{"formula": "vanadium molybdenum boride (V2MoB6)", "sg": "R-3m, No. 166", "xc": "revPBE", "remark": "doubtful: it includes the strain energy of another functional's geometry", "enthalpy of mixing ΔH_mix from the P6/mmm end members VB2 and MoB2 [meV atom⁻¹]": -3.371}